Relaxed structures from a DFT study of an ordered monolayer of the phosphonic acid C18H39O3P (R-PO(OH)2 → RPO3H* + H*, R = octadecyl, H* on a surface anion) on bare rutile GeO2(110)

They can include metastable forms, forms that only their symmetry keeps from distorting, and reference structures, such as a clean host or a free molecule. Many lattices were held, and may come from another functional. Learned potentials proposed many of the starting structures, and made any amorphous part.

A slab (36 C, 24 Ge, 78 H, 54 O and 2 P atoms), relaxed in rev-vdW-DF2 with the first 36 atoms held:
194
Lattice="-8.2938 1.6804 0 1.3176 -6.7217 0 0 0 54" pbc="T T F"
O -0.506 -4.201 1
O -6.474 -0.84 1
O -4.149 0.84 1
Ge -1.668 -5.041 2.066
Ge 0.657 -3.361 2.066
Ge -5.311 0 2.066
O -5.138 -5.138 2.163
O -2.813 -3.458 2.163
O -6.492 -3.265 2.162
O -0.488 -1.777 2.163
O -4.167 -1.585 2.162
O -1.841 0.096 2.162
Ge -4.652 -3.361 2.459
Ge -2.327 -1.681 2.459
Ge -0.002 0 2.459
O -0.506 -4.202 3.44
O -6.474 -0.841 3.44
O -4.149 0.84 3.44
O -4.653 -3.361 4.256
O -2.328 -1.681 4.256
O -0.002 0 4.256
Ge -0.506 -4.202 5.282
Ge -6.475 -0.841 5.282
Ge -4.149 0.84 5.282
O -0.955 -6.03 5.391
O -2.383 -4.053 5.39
O -6.923 -2.669 5.391
O -0.058 -2.373 5.39
O -4.598 -0.989 5.391
O -6.026 0.988 5.39
Ge -5.816 -4.201 5.512
Ge -3.49 -2.521 5.512
Ge -1.165 -0.841 5.512
O -4.653 -3.361 6.677
O -2.328 -1.681 6.677
O -0.002 -0.001 6.677
O -2.846 -5.861 7.302
O -0.523 -4.18 7.307
O -6.488 -0.823 7.301
Ge -1.678 -5.031 8.523
Ge 0.651 -3.352 8.523
O -6.534 -3.215 8.534
O -4.202 -1.531 8.545
Ge -5.319 0.008 8.525
Ge 1.307 -6.706 8.632
O -5.119 -5.17 8.594
O -2.791 -3.483 8.605
Ge -4.667 -3.347 8.614
O -0.469 -1.805 8.611
Ge -2.339 -1.663 8.627
O -1.877 0.147 8.556
O -0.499 -4.216 9.784
O -6.471 -0.856 9.773
O -4.13 0.825 9.774
O 1.267 -6.621 10.531
O -4.716 -3.295 10.484
O -2.375 -1.606 10.536
O -2.417 -4.044 11.649
O -0.085 -2.31 11.64
O -6.045 1.029 11.613
Ge -2.873 -5.854 11.704
Ge -0.544 -4.143 11.698
Ge -3.539 -2.511 11.722
O -4.629 -0.954 11.741
Ge -6.52 -0.781 11.703
Ge -5.814 -4.14 11.787
O -6.981 -2.599 11.83
Ge -1.174 -0.771 11.752
O -0.997 -5.978 11.878
O -6.949 -5.031 12.994
O -4.626 -3.343 12.953
O -2.306 -1.682 13.009
H -1.787 -2.416 13.467
O -0.814 -3.822 13.616
O -6.542 -0.603 13.647
O -4.359 0.727 13.71
H 1.135 -6.021 13.856
H -4.673 -2.421 14.11
P -5.264 -0.319 14.466
H -1.989 -5.632 14.76
O -7.21 -3.417 14.806
O -4.529 -1.655 14.81
P -0.248 -4.395 14.955
O -1.334 -5.4 15.51
H 0.138 -2.155 15.546
H -4.493 -4.269 15.652
H -5.999 -5.157 15.846
H -2.384 -2.652 16.014
C -0.226 -3.025 16.116
C -5.542 0.348 16.11
C -4.98 -5.057 16.25
H -4.525 0.435 16.533
H -6.036 -0.458 16.676
C -1.58 -2.717 16.77
H -1.421 -0.565 16.837
H 0.52 -3.255 16.892
H -5.637 -2.596 17.317
H -1.852 -3.549 17.444
H -6.992 -3.703 17.575
C -1.513 -1.404 17.551
C -5.057 -4.631 17.721
C -5.984 -3.439 17.946
H -3.653 -1.275 17.869
H -4.041 -4.395 18.092
H -0.596 -1.392 18.173
H -6.733 1.237 18.331
H -1.422 -5.737 18.365
C -2.72 -1.172 18.457
H -6.732 -0.975 18.995
C -2.682 0.195 19.139
H 0.233 -3.806 19.226
H -2.755 -1.967 19.228
C -6.084 -2.996 19.405
C -7.061 -1.837 19.609
H -1.699 0.324 19.634
H -4.776 0.248 19.7
H -5.084 -2.702 19.776
H -2.568 -4.163 20.026
H -6.402 -3.855 20.03
C -3.787 0.405 20.173
H -7.743 0.663 20.649
C -2.426 -4.931 20.813
H -0.831 -2.107 20.839
H -3.699 -0.367 20.963
C -7.191 -1.386 21.062
H -1.414 -4.755 21.23
C 0.171 -1.869 21.249
H -4.47 -4.971 21.535
H -6.188 -1.131 21.455
H -3.771 -2.601 21.649
H 0.741 -3.913 21.678
C -3.461 -4.721 21.918
H 1.028 -6.056 22.35
C -3.462 -3.292 22.458
H -1.781 -0.278 22.457
H -3.262 -5.43 22.745
H -2.426 -3.002 22.723
C 0.038 -1.438 22.71
C -0.775 -0.159 22.908
H -7.245 0.392 23.136
H -0.417 -2.259 23.296
H -5.025 -1.055 23.307
H -5.372 -3.468 23.476
C -4.356 -3.076 23.678
H -1.214 -5.064 24.076
H 0.402 -4.343 24.098
C -4.45 -1.603 24.078
H -3.436 -1.158 24.068
C 0.403 -6.483 24.379
H -3.964 -3.67 24.527
C -0.232 -5.108 24.589
H -6.889 -4.809 24.852
H -1.503 -0.53 24.916
H -6.051 0.527 25.047
H -6.043 -1.893 25.525
C -5.076 -1.359 25.451
H -4.355 0.677 25.512
H -1.838 -3.144 25.748
C -5.288 0.126 25.742
H -0.155 -2.608 25.837
C -0.407 -4.743 26.064
H -4.425 -1.802 26.228
C -0.884 -3.309 26.29
H -1.114 -5.451 26.54
H 0.558 -4.889 26.59
H -5.518 -4.492 26.757
H -3.8 -4.207 27.044
C -5.703 0.438 27.18
C -4.668 -4.797 27.399
H -6.599 -0.153 27.449
H -2.419 -1.291 27.452
H -0.717 -0.829 27.561
C -1.069 -2.956 27.767
H -4.904 0.107 27.871
C -1.479 -1.502 28.001
H -1.825 -3.629 28.216
H -0.126 -3.159 28.312
H -6.176 -2.689 28.378
H -4.465 -2.333 28.612
C -4.971 -4.418 28.848
C -5.303 -2.934 29.012
H -5.815 -5.029 29.224
H -3.046 0.513 29.209
H -0.019 -5.729 29.281
H -4.102 -4.675 29.486
C -1.667 -1.156 29.479
C -2.082 0.298 29.702
H -2.422 -1.833 29.919
H -0.724 -1.362 30.02
C -5.583 -2.522 30.455
H -5.821 -1.449 30.529
H -0.878 -6.19 30.772
H -6.435 -3.084 30.872
H -4.71 -2.717 31.1

A slab (36 C, 24 Ge, 78 H, 54 O and 2 P atoms), relaxed in rev-vdW-DF2 with the first 36 atoms held:
194
Lattice="-8.2938 1.6804 0 1.3176 -6.7217 0 0 0 54" pbc="T T F"
O -0.506 -4.201 1
O -6.474 -0.84 1
O -4.149 0.84 1
Ge -1.668 -5.041 2.066
Ge 0.657 -3.361 2.066
Ge -5.311 0 2.066
O -5.138 -5.138 2.163
O -2.813 -3.458 2.163
O -6.492 -3.265 2.162
O -0.488 -1.777 2.163
O -4.167 -1.585 2.162
O -1.841 0.096 2.162
Ge -4.652 -3.361 2.459
Ge -2.327 -1.681 2.459
Ge -0.002 0 2.459
O -0.506 -4.202 3.44
O -6.474 -0.841 3.44
O -4.149 0.84 3.44
O -4.653 -3.361 4.256
O -2.328 -1.681 4.256
O -0.002 0 4.256
Ge -0.506 -4.202 5.282
Ge -6.475 -0.841 5.282
Ge -4.149 0.84 5.282
O -0.955 -6.03 5.391
O -2.383 -4.053 5.39
O -6.923 -2.669 5.391
O -0.058 -2.373 5.39
O -4.598 -0.989 5.391
O -6.026 0.988 5.39
Ge -5.816 -4.201 5.512
Ge -3.49 -2.521 5.512
Ge -1.165 -0.841 5.512
O -4.653 -3.361 6.677
O -2.328 -1.681 6.677
O -0.002 -0.001 6.677
O -2.833 -5.876 7.305
O -0.511 -4.2 7.301
O -6.477 -0.838 7.298
Ge -1.671 -5.038 8.532
Ge 0.648 -3.359 8.512
Ge -5.307 0.001 8.51
O -5.112 -5.176 8.594
O -2.788 -3.498 8.577
Ge -4.652 -3.359 8.629
O -6.522 -3.222 8.587
O -0.458 -1.813 8.566
Ge -2.329 -1.676 8.624
O -4.202 -1.545 8.566
Ge -0.009 0.002 8.629
O -1.873 0.145 8.561
O -0.512 -4.189 9.776
O -6.466 -0.841 9.757
O -4.151 0.828 9.784
O -4.642 -3.349 10.543
O -2.339 -1.648 10.491
O -0.028 -0.006 10.525
Ge -6.482 -0.847 11.639
Ge -2.826 -5.879 11.715
Ge -5.823 -4.218 11.699
O -2.409 -4.053 11.701
Ge -0.542 -4.147 11.715
O -6.944 -2.671 11.708
O -0.025 -2.344 11.673
O -0.956 -5.974 11.765
Ge -3.443 -2.481 11.787
O -4.636 -0.976 11.768
Ge -1.212 -0.837 11.814
O -6.026 0.972 11.777
O -4.679 -3.347 13.022
O -2.341 -1.656 12.975
O -8.236 1.644 12.978
H -5.195 -2.651 13.513
O -2.837 -5.83 13.619
O -0.579 -3.919 13.635
H 1.182 -6.142 13.828
O -6.482 -1.254 13.837
P 0.681 -3.793 14.532
O -7.159 -3.544 14.896
H -5.579 -0.597 14.974
P -2.727 -5.825 15.118
H -2.605 -3.478 15.236
H -0.465 -5.846 15.328
H -4.258 -4.087 15.372
O -4.996 -0.202 15.718
O -2.638 0.491 15.696
H -7.525 0.716 15.652
C -3.23 -4.23 15.755
H -0.958 -1.321 15.802
C 0.324 -3.038 16.126
C 0.032 -1.543 16.234
H -0.487 -3.636 16.579
H -7.065 -1.604 16.715
H -2.915 -1.911 17.053
H -4.596 -2.391 17.21
C -3.202 -4.039 17.276
H -6.387 -4.083 17.39
H 0.18 -6.079 17.566
C -3.584 -2.595 17.609
H -2.199 -4.271 17.682
C 0.094 -1.123 17.709
H -3.9 -4.748 17.76
C 1.171 -6.36 17.963
H -7.206 0.274 18.111
H -0.643 -1.716 18.287
H -3.121 -0.142 18.761
H -4.842 -0.516 18.883
H -6.625 -2.2 19.13
C -3.545 -2.236 19.091
H -0.056 -4.256 19.226
C -3.853 -0.755 19.324
C -7.063 -4.298 19.44
H -2.547 -2.474 19.51
H -4.266 -2.861 19.653
C -7.365 -2.819 19.675
H -6.066 -4.545 19.856
H -0.811 0.128 20.01
H -2.083 -4.971 20.461
H -3.809 -5.343 20.55
H -6.956 -0.315 20.822
C -3.84 -0.343 20.794
H -0.384 -2.385 20.9
C -2.828 -5.583 21.008
C -7.376 -2.414 21.147
H -2.852 -0.582 21.236
H -4.575 -0.954 21.355
C -7.697 -0.936 21.363
H -6.392 -2.648 21.601
H 0.18 -4.715 21.693
H -4.14 -3.456 22.235
H -2.416 -3.073 22.164
H -5.986 -5.151 22.52
C -2.844 -5.173 22.48
H -0.732 -0.499 22.589
C -3.161 -3.694 22.699
C -7.725 -0.53 22.835
H -1.863 -5.41 22.938
H -4.903 0.931 23.023
C -8.048 0.947 23.054
H -6.746 -0.764 23.298
H -0.173 -2.832 23.374
H -4.49 -1.579 23.937
H -2.766 -1.193 23.87
H -6.343 -3.273 24.224
C -3.192 -3.295 24.174
H 0.228 -5.343 24.294
C -3.512 -1.818 24.401
C -8.081 1.346 24.529
H -2.214 -3.533 24.639
H -3.936 -3.918 24.707
C -7.086 -3.9 24.756
H -7.102 1.11 24.993
H -0.529 -0.96 25.062
H -1.8 -6.047 25.577
H -4.841 0.29 25.639
H -6.696 -1.404 25.944
C -3.545 -1.426 25.878
H -0.124 -3.477 26.006
C -3.864 0.05 26.107
C -7.115 -3.509 26.233
H -2.568 -1.667 26.342
H -4.29 -2.051 26.406
C -7.44 -2.035 26.47
H -6.135 -3.748 26.693
H 0.438 -5.819 26.764
H -3.879 -4.562 27.299
H -2.156 -4.175 27.255
C -3.904 0.452 27.582
H -0.504 -1.635 27.745
H -7.082 0.458 27.671
C -2.91 -4.79 27.786
C -7.474 -1.655 27.949
H -4.653 -0.166 28.113
H -2.929 0.219 28.054
C -7.813 -0.186 28.199
H -6.494 -1.887 28.41
H 0.083 -3.974 28.475
H -4.269 -2.671 28.89
H -2.552 -2.271 28.897
C -2.974 -4.359 29.251
H -6.207 -4.392 29.42
C -3.317 -2.878 29.415
H -0.94 0.176 29.54
H -2.005 -4.571 29.744
C -7.839 0.184 29.682
H -3.727 -4.973 29.783
C -8.223 1.643 29.928
H -6.845 -0.022 30.123
H -0.254 -2.161 30.209
C -3.431 -2.431 30.871
H -3.668 -1.357 30.945
H -6.9 -4.83 31.001
H -4.225 -2.988 31.395
H -2.488 -2.603 31.416

A slab (36 C, 24 Ge, 78 H, 54 O and 2 P atoms), relaxed in rev-vdW-DF2 with the first 36 atoms held:
194
Lattice="-8.2938 1.6804 0 1.3176 -6.7217 0 0 0 54" pbc="T T F"
O -0.506 -4.201 1
O -6.474 -0.84 1
O -4.149 0.84 1
Ge -1.668 -5.041 2.066
Ge 0.657 -3.361 2.066
Ge -5.311 0 2.066
O -5.138 -5.138 2.163
O -2.813 -3.458 2.163
O -6.492 -3.265 2.162
O -0.488 -1.777 2.163
O -4.167 -1.585 2.162
O -1.841 0.096 2.162
Ge -4.652 -3.361 2.459
Ge -2.327 -1.681 2.459
Ge -0.002 0 2.459
O -0.506 -4.202 3.44
O -6.474 -0.841 3.44
O -4.149 0.84 3.44
O -4.653 -3.361 4.256
O -2.328 -1.681 4.256
O -0.002 0 4.256
Ge -0.506 -4.202 5.282
Ge -6.475 -0.841 5.282
Ge -4.149 0.84 5.282
O -0.955 -6.03 5.391
O -2.383 -4.053 5.39
O -6.923 -2.669 5.391
O -0.058 -2.373 5.39
O -4.598 -0.989 5.391
O -6.026 0.988 5.39
Ge -5.816 -4.201 5.512
Ge -3.49 -2.521 5.512
Ge -1.165 -0.841 5.512
O -4.653 -3.361 6.677
O -2.328 -1.681 6.677
O -0.002 -0.001 6.677
O -2.846 -5.868 7.301
O -0.52 -4.182 7.297
O -6.488 -0.819 7.306
Ge -1.679 -5.034 8.507
Ge 0.655 -3.349 8.518
O -6.531 -3.211 8.533
Ge -5.321 0.008 8.529
Ge 1.309 -6.706 8.621
O -5.114 -5.168 8.588
O -2.793 -3.487 8.606
Ge -4.667 -3.347 8.634
O -0.47 -1.808 8.607
Ge -2.341 -1.666 8.633
O -4.204 -1.534 8.55
O -1.88 0.146 8.554
O -0.496 -4.216 9.757
O -6.463 -0.85 9.79
O -4.142 0.824 9.773
O 1.295 -6.655 10.499
O -4.733 -3.294 10.517
O -2.397 -1.608 10.542
Ge -0.541 -4.147 11.645
O -2.418 -4.019 11.609
O -0.093 -2.343 11.64
Ge -2.857 -5.833 11.688
Ge -6.509 -0.795 11.733
Ge -1.163 -0.794 11.717
O -6.028 1.012 11.704
O -0.982 -5.977 11.767
Ge -5.852 -4.178 11.82
O -6.984 -2.612 11.824
Ge -3.568 -2.509 11.767
O -4.618 -0.927 11.86
O -4.667 -3.373 12.987
O -2.331 -1.699 13.017
O -0.049 -0.01 12.964
H -1.805 -2.41 13.481
O -6.667 -0.636 13.639
O -2.674 -5.681 13.728
O -0.81 -3.941 13.669
H 0.426 -6.359 14.045
H -5.434 -3.091 14.188
P -1.409 -5.124 14.478
H -4.496 -0.011 14.637
O -0.335 -6.205 14.782
O -6.105 -2.808 14.962
P -6.224 -1.253 14.96
O -4.819 -0.681 15.355
H -3.842 -3.675 15.826
H -0.101 -2.694 15.808
H -2.475 -2.556 15.835
H -7.433 1.338 15.796
C -1.927 -4.651 16.137
C -7.4 -0.798 16.227
C -2.878 -3.467 16.318
H -2.376 -5.573 16.552
H -0.989 -4.494 16.696
C -7.325 0.669 16.668
H -7.24 -1.47 17.089
H -6.334 0.872 17.114
H -1.117 -0.887 17.203
H -7.162 -3.627 17.446
H -4.981 -2.163 17.607
H -3.577 -1.104 17.552
C -0.134 -0.724 17.686
C -3.099 -3.19 17.812
C -3.996 -1.984 18.075
C -7.074 -4.357 18.271
H -3.536 -4.092 18.287
H -2.118 -3.033 18.301
H -0.063 -1.457 18.515
H -6.089 -4.176 18.745
H -0.872 -5.994 18.825
H 0.02 -3.659 19.159
H -4.631 0.444 19.215
C 0.112 -5.817 19.302
H -6.062 -0.595 19.254
C -4.195 -1.647 19.55
C -5.085 -0.418 19.745
C 0.123 -4.434 19.945
H -3.213 -1.469 20.03
H -4.643 -2.513 20.077
H -1.115 0.138 20.098
H -7.188 -2.576 20.422
H -1.968 -4.427 20.503
H -4.421 -4.673 20.85
H -1.087 -2.091 20.831
H -7.178 1.018 20.875
C -0.985 -4.244 20.98
C -5.319 -0.042 21.206
C -6.205 1.192 21.376
C -0.983 -2.859 21.623
H -5.781 -0.898 21.736
H -4.345 0.135 21.701
H -0.882 -5.014 21.77
H 0 -2.676 22.098
H -3.072 -2.867 22.186
H -6.983 -4.085 22.514
H -5.54 -3.058 22.495
H -2.204 -0.519 22.481
C -2.09 -2.67 22.658
C -5.129 -5.154 22.837
C -6.009 -3.918 23.014
H -4.155 -4.983 23.337
C -2.099 -1.277 23.283
H -6.913 0.711 23.362
H -1.978 -3.428 23.458
H -4.191 -1.28 23.834
H -1.119 -1.082 23.761
H -2.005 -5.652 24.132
H 0.192 -4.162 24.17
H -6.66 -1.455 24.159
C -3.212 -1.082 24.311
C -6.248 -3.554 24.479
C -7.127 -2.319 24.67
C -3.223 0.312 24.934
H -6.714 -4.415 24.997
H -5.273 -3.389 24.978
H -3.106 -1.838 25.114
H -0.927 -6.217 25.416
H -5.318 0.327 25.473
H -3.109 -4.059 25.809
H -0.923 -2.574 25.838
H -7.774 0.132 25.841
C -4.339 0.507 25.958
C -7.364 -1.97 26.139
C 0.051 -2.418 26.343
C -3.02 -4.829 26.601
H 0.464 -4.518 26.648
H -6.388 -1.811 26.638
H -4.246 -0.262 26.75
H -5.117 -4.788 27.125
H -2.042 -4.654 27.088
H -4.175 -2.477 27.522
H -2.033 -0.986 27.525
H -0.581 0.025 27.531
C -4.14 -4.637 27.622
C -0.189 -2.083 27.815
C -1.057 -0.844 28.028
C -4.123 -3.267 28.298
H -0.663 -2.95 28.314
H -7.508 -0.256 28.319
H -4.068 -5.424 28.398
H -6.227 -3.212 28.77
H -3.153 -3.124 28.813
H -1.799 -6.074 29.225
H -5.289 -0.894 29.216
H -0.314 -5.095 29.268
C -5.265 -3.071 29.295
C -1.291 -0.514 29.503
C -0.812 -5.975 29.707
C -5.243 -1.7 29.968
H -1.784 -1.375 29.991
H -0.313 -0.397 30.006
H -5.215 -3.865 30.064
H -4.319 -1.555 30.551
H -6.097 -1.567 30.651
H -0.981 -5.765 30.775

A slab (36 C, 24 Ge, 78 H, 54 O and 2 P atoms), relaxed in rev-vdW-DF2 with the first 36 atoms held:
194
Lattice="6.9763 5.0413 0 -3.643 5.0413 0 0 0 54" pbc="T T F"
O 0.502 4.201 1
O 2.828 5.882 1
O 5.153 7.562 1
Ge -0.66 3.361 2.066
Ge 1.665 5.041 2.066
Ge 3.99 6.722 2.066
O 0.484 1.776 2.162
O 2.809 3.457 2.162
O -1.805 4.944 2.163
O 5.135 5.137 2.162
O 0.52 6.625 2.163
O 2.846 8.305 2.163
Ge 2.324 1.68 2.459
Ge 4.649 3.361 2.459
Ge 6.975 5.041 2.459
O 0.502 4.2 3.44
O 2.827 5.881 3.44
O 5.153 7.561 3.44
O 2.323 1.68 4.256
O 4.649 3.361 4.256
O 6.974 5.041 4.256
Ge 0.502 4.2 5.282
Ge 2.827 5.881 5.282
Ge 5.152 7.561 5.282
O 0.053 2.372 5.391
O 2.378 4.053 5.391
O -1.375 4.349 5.39
O 4.704 5.733 5.391
O 0.95 6.029 5.39
O 3.276 7.71 5.39
Ge 1.161 0.84 5.512
Ge 3.486 2.52 5.512
Ge 5.811 4.201 5.512
O 2.323 1.68 6.677
O 4.649 3.36 6.677
O 6.974 5.041 6.677
O 0.499 4.204 7.301
O 2.823 5.884 7.301
O 5.149 7.566 7.305
Ge -0.667 3.361 8.528
Ge 1.663 5.043 8.52
Ge 3.989 6.726 8.524
Ge 2.316 1.68 8.619
O 0.45 1.818 8.567
Ge 4.651 3.368 8.627
O 2.782 3.498 8.586
O -1.781 4.906 8.576
Ge 6.969 5.043 8.625
O 5.102 5.18 8.564
O 0.546 6.592 8.598
O 2.871 8.267 8.573
O 0.498 4.199 9.764
O 2.833 5.889 9.769
O 5.147 7.552 9.788
O 2.292 1.68 10.519
O 4.67 3.401 10.541
O 6.957 5.044 10.509
O 2.374 4.063 11.629
O 0.044 2.379 11.742
Ge -1.83 2.531 11.733
Ge 3.473 2.543 11.679
Ge 0.498 4.195 11.69
O -1.365 4.35 11.687
Ge 2.817 5.878 11.689
O 0.942 6.047 11.676
O 4.683 5.742 11.811
Ge -2.503 5.857 11.762
O 3.264 7.692 11.752
Ge 2.205 9.266 11.808
O 2.32 1.752 12.971
O 4.581 3.394 13.008
O -3.608 5.04 12.986
O -1.9 2.689 13.642
O 0.575 4.234 13.589
O 2.665 5.747 13.666
H -0.805 6.471 13.787
H 1.117 7.823 13.787
H 0.087 0.816 14.243
P 1.367 5.258 14.451
H 3.831 5.786 14.594
O 0.513 6.475 14.807
O 0.004 1.526 15.006
P -1.464 2.065 14.96
O 4.589 5.879 15.291
H 2.902 3.836 15.565
H 3.378 9.059 15.764
H -1.061 4.192 15.864
C 1.956 4.306 15.885
H 1.243 3.472 16.001
C -1.594 3.303 16.243
C 3.95 8.724 16.646
H 2.686 6.01 17.014
H 3.429 7.836 17.042
H -1.034 2.931 17.118
C 2.132 5.077 17.204
H 0.121 5.864 17.188
H -2.529 5.685 17.28
H 5.572 5.451 17.442
C -3.002 4.782 17.711
H 2.78 4.477 17.871
C 0.815 5.399 17.911
H 0.338 4.458 18.25
C 6.242 5.147 18.265
H -2.35 4.46 18.546
H 5.772 4.248 18.709
H 1.51 7.253 18.762
H -0.131 2.086 18.909
H 2.631 2.117 18.909
H 4.323 7.05 19.021
C 0.977 6.344 19.101
C -0.663 1.205 19.325
C -0.364 6.753 19.711
H 1.622 5.883 19.875
C 4.95 6.683 19.857
H -0.888 5.854 20.093
H -0.034 0.862 20.169
H 4.415 5.802 20.262
H 3.93 3.636 20.444
H -1.402 3.601 20.533
H 1.408 3.561 20.561
H 3.052 8.565 20.659
C 3.394 2.746 20.829
C -1.934 2.717 20.939
C 2.039 3.178 21.388
C 3.684 8.192 21.488
H 0.381 7.388 21.647
H -1.303 2.347 21.77
H 1.505 2.291 21.784
H 3.154 7.308 21.893
H 2.671 5.125 22.082
H 0.151 5.049 22.211
H -2.657 5.103 22.172
H 5.438 5.03 22.289
C 2.14 4.238 22.482
C 3.783 9.262 22.574
C 0.784 4.671 23.037
C 6.068 4.658 23.12
H 2.773 3.859 23.308
H -2.565 3.846 23.405
H 0.252 3.785 23.439
H 1.892 8.817 23.526
H 1.419 6.62 23.726
H -0.279 1.573 23.799
H -1.103 6.546 23.861
H 4.173 6.532 23.928
C 0.887 5.735 24.129
C 6.166 5.73 24.205
C -0.467 6.169 24.686
C 4.808 6.163 24.756
H -0.177 0.317 25.034
H 1.521 5.356 24.954
H -0.998 5.284 25.09
H 4.281 5.279 25.166
H -1.54 3.08 25.429
H 3.814 3.077 25.375
H 1.294 3.01 25.509
H 2.914 8.038 25.579
C -0.362 7.234 25.777
C 4.91 7.236 25.839
C 1.926 2.627 26.334
C 3.557 7.669 26.402
H 0.271 6.854 26.602
H 1.393 1.739 26.729
H 5.55 6.866 26.663
H 3.032 6.785 26.816
H 2.547 4.577 27.034
H -2.791 4.587 27.063
H 0.03 4.473 27.177
H 5.309 4.488 27.255
C 2.028 3.684 27.433
C 3.671 8.742 27.484
C 0.67 4.095 27.999
C 2.325 9.17 28.069
H 2.669 3.304 28.251
H 4.325 8.376 28.297
H 0.152 3.199 28.392
H 1.815 8.287 28.501
H -0.362 1.047 28.708
H 1.281 6.043 28.72
H -1.236 5.937 28.79
H 4.071 6.009 28.902
C 0.75 5.149 29.103
C 6.089 5.215 29.14
C -0.622 5.566 29.632
C 4.739 5.654 29.704
H 1.368 4.765 29.937
H -1.149 4.672 30.016
H 3.094 9.891 29.959
H 4.228 4.817 30.209
H 4.848 6.469 30.438
H -0.036 7.534 30.364
C -0.552 6.629 30.726
H 2.088 1.889 31.067
H 0.005 6.262 31.604

A slab (18 C, 16 Ge, 39 H, 35 O and 1 P atoms), relaxed in rev-vdW-DF2 with the first 24 atoms held:
109
Lattice="-5.9684 3.3609 0 -4.6508 -3.3609 0 0 0 54" pbc="T T F"
O -6.474 -0.84 1
O -4.149 0.84 1
Ge -5.311 0 2.067
Ge -2.986 1.681 2.067
O -4.167 -1.585 2.162
O -8.781 -0.097 2.163
O -1.841 0.096 2.162
O -6.456 1.584 2.163
Ge -2.327 -1.681 2.459
Ge -0.002 0 2.459
O -6.474 -0.841 3.44
O -4.149 0.84 3.44
O -2.328 -1.681 4.256
O -0.002 0 4.256
Ge -6.475 -0.841 5.282
Ge -4.149 0.84 5.282
O -4.598 -0.989 5.391
O -8.351 -0.693 5.39
O -2.272 0.692 5.391
O -6.026 0.988 5.39
Ge -3.49 -2.521 5.512
Ge -1.165 -0.841 5.512
O -2.328 -1.681 6.677
O -0.002 -0.001 6.677
O -6.462 -0.86 7.301
O -4.142 0.83 7.306
Ge -5.311 -0.01 8.52
Ge -2.978 1.674 8.529
O -4.186 -1.552 8.6
O -8.744 -0.146 8.555
O -1.87 0.126 8.594
O -6.426 1.534 8.551
Ge -8.286 1.666 8.636
Ge -5.965 3.349 8.61
O -6.477 -0.825 9.782
O -4.166 0.844 9.774
O -8.249 1.624 10.548
O -5.932 3.303 10.485
O -2.243 0.663 11.607
O -4.591 -1.005 11.715
Ge -6.458 -0.878 11.736
Ge -9.469 0.803 11.731
Ge -4.124 0.802 11.677
O -8.337 -0.729 11.752
O -5.997 0.941 11.833
Ge -7.071 2.51 11.771
O -2.337 -1.662 13.021
O -10.589 0.003 12.966
H -2.862 -0.956 13.493
O -3.845 0.64 13.649
O -6.586 -0.976 13.673
H -9.632 -0.357 14.136
P -7.798 -1.565 14.441
O -8.893 -0.513 14.847
H -1.229 -0.288 15.018
H -2.652 -0.977 15.825
C -1.861 -0.21 15.919
C -2.496 1.184 15.998
H -6.394 -1.428 16.298
H -5.941 1.172 16.266
H -3.305 1.215 16.744
H -4.781 -3.175 17.139
C -0.998 -0.5 17.146
C -6.464 1.42 17.211
H -7.33 0.732 17.272
H -4.507 -0.536 17.577
H -1.567 -0.27 18.068
H -4.674 1.887 18.33
C -5.532 1.189 18.4
C -5.014 -0.243 18.518
H -5.871 -0.938 18.624
H -3.019 -2.151 18.857
H -6.056 1.463 19.337
H -3.203 0.254 19.595
C -4.057 -0.446 19.691
C -3.533 -1.876 19.8
H -4.388 -2.575 19.889
H -7.515 -0.431 20.136
H -4.566 -0.167 20.634
H -7.696 1.973 20.89
C -8.551 1.273 20.976
C -8.028 -0.159 21.079
H -8.884 -0.857 21.166
H -6.044 -2.084 21.429
H -3.097 -1.816 21.918
H -6.222 0.326 22.168
C -7.078 -0.372 22.256
C -6.558 -1.803 22.369
H -2.765 0.861 22.461
H -5.879 2.998 22.748
H -7.593 -0.094 23.197
C -5.61 -2.008 23.549
H -4.752 -1.313 23.457
C -0.442 -0.079 23.677
H -1.301 -0.775 23.755
H -4.45 1.36 24.066
H -6.126 -1.721 24.485
H -9.281 0.421 24.8
C -5.484 3.08 24.876
C -4.957 1.653 25.008
H -5.809 0.955 25.121
H -2.93 -0.258 25.369
H -0.053 -0.002 25.803
H -7.8 -1.183 26.067
C -3.991 1.468 26.179
C -3.456 0.042 26.291
H -4.276 -0.678 26.448
H -2.75 -0.066 27.13
H -4.502 1.75 27.117
